Calculated properties

tetragonal CeCu₂Si₂ in I4/mmm, at 4 gigapascals; MACE-MPA-0 (machine-learned potential); lowest q = 0 optical phonon frequency ν$_{opt}$ (minus sign if imaginary): 84.96 cm-1
Au$_2$TeBr$_6$ in R-3, #148; MACE-MPA-0+D3(BJ) (machine-learned potential); lowest q = 0 optical phonon frequency ν$_{opt}$ (minus sign if imaginary): 22.83 cm-1